Calculated properties

## nickel tellurite (NiTeO₃) (space group R3̄, No. 148)
r2SCAN+U results
net magnetic moment μ: 0.00 μ_B/atom

## C₂₆Lu₆ThZr₂₀ (space group Fm3̄m, No. 225)
DFT (r2SCAN) results
remark: the magnetic order is undecided
net magnetic moment μ: 0.00 μ_B/atom

## CsCuS₃Sn (space group C2/c, No. 15)
r2SCAN+rVV10 results
net magnetic moment μ: 0.00 μ_B/atom

## OsRu₂W (space group Pmmn, No. 59)
DFT (r2SCAN) results
net magnetic moment μ: 0.00 μ_B/atom